Simulation summary

Task: estimate the r²SCAN+rVV10 result for Ge(100)-(2×1) with one OH and one H on each dimer (OH all on the same side of the row) and adsorbed C$_{2}$H$_{6}$ (molecularly adsorbed at 0.78 per nm²).
Answer: surface deformation energy 0.04 eV, adsorbate contribution to the deformation energy 0.01 eV, ΔE$_{int}$ of the deformed adsorbate and slab -0.29 eV and nonlocal dispersion component of E$_{ads}$ -0.19 eV

Q: What does GGA-PBEsol give for the band of the Si-H stretch of SiH bonded to Ge and two Si (one mode per cell) beside the reacting site before the step Si2H6(g) → Si2H5* + H* (at two bonded surface atoms (bare Si and bare Ge)) on otherwise H-terminated Si(110) (1.3 nm² surface cell)?
A: The harmonic wavenumber is 2065 cm^-1.

Q: What does GGA-PBEsol give for V solute substituting for Rh at the edge dislocation with Burgers vector 1/2⟨110⟩ in rhodium [Fm-3m] (dislocation with b = 1/2⟨110⟩ lying along ⟨112⟩ in the (111) slip plane, defect–image distance 9.3 Å along the line)?
A: The nearest-neighbor distance of V at the dislocation core is 2.50 Å, the Löwdin charge on V at the dislocation core is 0.37 e, the distance from the dislocation core center to the most stable site is 0.9 Å and the percentage excess in Voronoi volume at its preferred site in the pristine core is -1.9 %.

Task: estimate the HSE result for the (N$_{O}$–Sc$_{Zr}$) defect complex in monoclinic zirconia [P2$_{1}$/c] (lowest-energy configuration for each charge state) (remark: the supercell may bias an open shell's anisotropy; not checked against measurements).
Answer: lowest eigenvalue of the elastic dipole tensor in charge state +1, with the Fermi level at the VBM (positive for lattice expansion) -0.8 eV, middle eigenvalue of the elastic dipole tensor, charge state +1, E$_{F}$ at the valence band maximum (positive for lattice expansion) -0.1 eV and P$_{1}$ in the +1 charge state for E$_{F}$ = E$_{v}$ (elastic dipole principal values ordered P$_{1}$ ≥ P$_{2}$ ≥ P$_{3}$, positive for dilatation of the crystal) 6.3 eV

Task: estimate the r²SCAN+rVV10 result for indium and lanthanum co-doped zinc blende AlN, 16.7 at.% In and 16.7 at.% La on the cation sublattice (fully relaxed Al$_{32}$In$_{8}$La$_{8}$N$_{48}$ supercell, one special quasi-random structure).
Answer: effective coordination number of aluminum 3.9, mean bond length around Al 1.917 Å, effective coordination number of lanthanum 4.0, mean bond length around La 2.351 Å, effective coordination number of indium 4.0 and mean bond length around In 2.153 Å

Task: estimate the r²SCAN + T-matrix and Boltzmann transport result for a Sr$_{C}$ center in diamond (carbon) (q = +1, 2S = 3, no scattering by free electrons or holes) (remark: this method missed its lab check on dopants that give free carriers; leaves out scattering by the defect's spin or reorientation).
Answer: defect concentration n$_{d}$ that lowers κ$_{L}$ by 10% at 300 K 1e+18 cm^-3 and defect concentration n$_{d}$ that lowers κ$_{L}$ by 50% at 300 K 1.4e+19 cm^-3

Q: What does r²SCAN give for In on As's site near the interface of HfO2 on In-terminated InAs(001) (5.0 Å into the InAs from interface 2, the lower cation-terminated (001) face of InAs against HfO2, at a site bonded to 4 In) (remark: one site in one model; includes a wider rearrangement of the stack; its depth differs with its charge; the same calculation in HSE06 missed its lab check)?
A: The effective correlation energy U for defect charge q = +3 is -0.30 eV.

Q: What does DD-PBE0 on HSE06 geometries give for Hf on Al's site next to O on N's site in wurtzite AlN [P63mc] (charge -1, spin 1/2, about Cs symmetry, nucleus: Al with 4 N at 1.88 to 1.89 Å, 5.32 Å from the atom with the most spin, mean of 2 alike) (remark: the isotropic part lacks core polarization)?
A: The isotropic component of the aluminum-27 hyperfine interaction is 19.4 MHz and the ²⁷Al dipolar hyperfine coupling b (A$_{∥}$ = a$_{iso}$ + 2b) is 1.26 MHz.

Q: What does HSE06-D3(BJ) give for the band of the antisymmetric Hf-O stretch of OH bonded to two Hf (mixed with the symmetric Hf-O stretch of OH bonded to two Hf; bend of OH bonded to two Hf; 4 modes per cell) on hydroxylated monoclinic HfO2(001), with 7.6 bridging OH per nm² (1.1 nm² cell) (remark: such values missed their lab check in r2SCAN+rVV10; less sure, as it couples to atoms that were held)?
A: The harmonic band position averaged over modes with intensities as weights is 524 cm^-1.

Q: What does r²SCAN ΔSCF on r²SCAN+rVV10 geometries give for a C atom (in C4H12NO3Si; bonded to 3 H and Si) of the adsorbed product of the step O-SiMe2(NMe2)* + O3 → O-SiMe(NMe2)(OOOMe)* (earlier: SiMe2(NMe2)2 binds at O-H and loses NMe2 as HNMe2) on α-cristobalite SiO$_{2}$(101) surface with 4.9 single silanol groups per nm² (adsorbed at an areal density of 0.61/nm²) (remark: not checked against measurements; the product may have lower forms)?
A: The C 1s CLS (ref.: C bonded to 3 H and 1 Si in BDMADMS gas) is 0.25 eV, the initial-state contribution to the C 1s core-level shift relative to C bonded to 3 H and Si in gas-phase SiMe2(NMe2)2 is 0.77 eV and the C 1s core-level shift due to final-state relaxation (reference: carbon attached to 3 H and one Si in an isolated SiMe2(NMe2)2 molecule) is -0.52 eV.

Task: estimate the RPBE//r²SCAN+rVV10 result for the reaction Ba(OCH3)* + F* → Ba vacancy + BaF(OCH3)(g) at a top Ba atom (originally bonded to 7 F) on BaF$_{2}$(111) surface (1.48 nm² supercell) (remark: not checked against measurements).
Answer: desorption energy of the etching product 4.04 eV

Q: What does ωB97M-V//ωB97X-D3(BJ) give for the gas-phase dissociation AsMe2(NHtBu)⁺ → AsMe(NHtBu)⁺ + CH3 (remark: not checked against measurements)?
A: The energy change on dissociation at 0 K is 1.48 eV.

Q: What does r²SCAN give for an In atom (bonded to 6 O; 3.20 Å from the defect) at an O vacancy holding one H (charge -1; as H on metal; the missing O was bonded to 1 In, 1 Ga and 2 Zn; nearest metals Ga at 2.0 Å, Zn at 2.1 Å, Zn at 2.1 Å, In at 2.5 Å and Ga at 3.3 Å) in a-In–Ga–Zn–O with cation ratio In:Ga:Zn = 3:1:2 (remark: not checked against measurements; a learned potential made the glass; it may ionize in a larger cell; metals trap two of the electrons, and in HSE06 such forms are almost never as stable as charge +1; without the cell's charged background, about 0.2 eV higher per unit of positive charge; with the core hole its sign may differ)?
A: The In 1s binding energy shift without final-state effects, relative to the In average in the defect-free film is -0.05 eV and the initial-state chemical shift of the In 1s XPS binding energy from the same atom's defect-free value is -0.06 eV.

Q: What does r²SCAN give for the (P$_{Si}$–v$_{O}$) defect complex in zircon-type hafnium silicate (in the q = -3 charge state)?
A: The Bader charge of one O atom 1.5 Å from the defect center is -1.39 e, the Bader charge of one O atom 2.1 Å from the defect center is -1.18 e, the Bader charge of one O atom 2.2 Å from the defect center is -1.18 e, the Bader charge of one Hf atom 2.6 Å from the defect center is 2.54 e, the Bader charge of one Hf atom 3.0 Å from the defect center is 2.44 e and the Bader charge of one Hf atom 3.1 Å from the defect center is 2.70 e.

Task: estimate the r²SCAN+rVV10//rev-vdW-DF2 result for the reaction SiCl2* → SiCl* + Cl* on Si-terminated CoSi2(111) precovered with 10.8 O per nm² (1.12 nm² cell) (remark: the same calculation in rev-vdW-DF2 missed its lab check on clean surfaces' barriers; the layer has a lower arrangement that the search missed; the surface itself rearranges; the layer rearranges into a lower form than its reference; may include a further rebuilding of the surface; only an estimate, as no saddle converged).
Answer: E$_{a}$,app (from the gas-phase reactant) -2.15 eV and E$_{TS}$(covered) − E$_{TS}$(clean), both relative to the gas phase -0.20 eV

Q: What does rev-vdW-DF2 give for the band of the rock of CH3 bonded to C (the highest in wavenumber of 3 such; one mode per cell) at the reacting site after the step O-AlMe(OiPr)* + H2O → O-Al(OH)(OiPr)* + CH4 (earlier: AlMe2(OiPr) monomer binds at O-H and loses Me as CH4) on amorphous InGaZnO4 with 6.9 OH per nm² (1.2 nm² cell) (remark: not checked against measurements; one small patch, and a learned potential made the glass; the product may have lower forms)?
A: The out-of-plane IR intensity per cell is 0.1 km/mol.

Q: What does LAK on r²SCAN geometries give for Si$_{3}$Ge in the P-4m2 structure with 3.12% substitution of Ge by Bi (3.8×10²⁰ cm⁻³) (ordered alloy, periodic dopants in charge state q = 0, undoped lattice parameters from r2SCAN, w/o SOC) (remark: the same calculation in HSE06 missed its lab check)?
A: The calculated dopant-induced band-gap change ΔE$_{g}$ between host-derived band edges is -0.137 eV.

Q: What does rev-vdW-DF2 give for an ordered monolayer of the phosphonic acid C11H25O4P (R-PO(OH)2 → RPO3H* + H*, R = 11-hydroxyundecyl, H* on a surface anion) on bare GaN(10-10) (4.06 molecules per nm², 2 per cell) (remark: protons moved, so the layer isn't quite the equation's product)?
A: The no. of gauche bonds in tails is 0 per cell, the average number of molecule–surface bonds is 1.5 per molecule and the average length of the bonds between the molecule's oxygen and surface gallium is 1.86 Å.

Q: What does r²SCAN give for an O atom (bonded to 3 In and 1 Zn at 2.01 to 2.19 Å) in In-Zn-O in the amorphous phase (In:Zn at. ratio 2:1) (quenched structure 4, no defects) (remark: such values missed their lab check; a learned potential made the glass)?
A: The ¹⁷O quadrupole coupling C_Q (eQV_zz/h) is 1.28 MHz and the asymmetry parameter η of the electric field gradient tensor is 0.61.

Q: What does LAK on r²SCAN geometries give for a Ga atom (bonded to 5 O; 3.22 Å from the defect) at interstitial H (charge +1; as a hydroxyl; nearest metals Ga at 2.5 Å, In at 2.6 Å, Ga at 2.6 Å, Ga at 2.7 Å and In at 2.8 Å) in In-Ga-O in the amorphous phase (In:Ga at. ratio 1:1) (remark: such values missed their lab check; a learned potential made the glass; includes a lasting rearrangement of the glass)?
A: The ⁷¹Ga C_Q is -17.9 MHz.

Q: What does ωB97X-D3(BJ) give for the product complex of Al(N(CH$_{3}$)$_{2}$)3 + N$_{2}$H$_{4}$ → Al(N(CH$_{3}$)$_{2}$)2(NH$_{2}$NH) + HN(CH$_{3}$)$_{2}$ (gas-phase protolysis) (multiplicity: singlet)?
A: The aluminum–nitrogen distance for the bond that the reaction cleaves is 2.03 Å, the MBO of the Al–N bond that breaks in the reaction is 0.56, the hydrogen–nitrogen distance for the bond that the reaction cleaves is 2.47 Å, the MBO of the H–N bond that breaks in the reaction is 0.00, the Al-N internuclear distance for the bond formed in going from reactants to products is 1.83 Å and the Mayer bond index of the Al-N bond that the reaction creates is 1.05.

Task: estimate the binary-encounter-Bethe (BEB) theory on G0W0 levels//ωB97X-D3(BJ) result for gaseous SnOI2 (name: diiodooxotin) (remark: not checked against measurements).
Answer: total electron-impact ionization cross section Q$_{ion}$(10 eV) 0.0156 Å², total electron-impact ionization cross section Q$_{ion}$(12 eV) 1.17 Å², total electron-impact ionization cross section Q$_{ion}$(15 eV) 4.07 Å², total electron-impact ionization cross section Q$_{ion}$(20 eV) 8.06 Å², total electron-impact ionization cross section Q$_{ion}$(30 eV) 12.7 Å² and total electron-impact ionization cross section Q$_{ion}$(50 eV) 15.7 Å²

Q: What does PBEsol on HSE06 geometries give for the (Cl$_{O}$–Zn$_{Al}$) defect complex in α-alumina [R-3c] (charge +1, spin 1/2, about C1 symmetry, nucleus: Al with 5 O at 1.78 to 2.03 Å and 1 Cl at 2.25 Å, 2.03 Å from the atom with the most spin) (remark: the isotropic part lacks core polarization)?
A: The isotropic component of the aluminum-27 hyperfine interaction is -9.29 MHz and the ²⁷Al dipolar hyperfine coupling b (A$_{∥}$ = a$_{iso}$ + 2b) is 0.55 MHz.

Q: What does transition-state theory with Eckart tunneling on ωB97M-V//ωB97X-D3(BJ) give for the gas-phase protolytic release of cyclopentadiene from CpRh(butadiene) by CH$_{3}$CH$_{2}$OH, leaving Rh(CH$_{2}$CHCHCH$_{2}$)(CH$_{3}$CH$_{2}$O) (remark: this method missed its lab check on rates)?
A: The log10 of the per-collision reaction probability at 100 °C in the high-pressure limit is -24.9, the log10 of the per-collision reaction probability at 200 °C in the high-pressure limit is -20.7, the log10 of the per-collision reaction probability at 300 °C in the high-pressure limit is -18.0 and the log10 of the per-collision reaction probability at 400 °C in the high-pressure limit is -16.1.